AlGaAs2 (Cm), (010) surface, 4.0 Å film by HSE06@PBE → calculated band gap E<sub>g</sub> 2.62 eV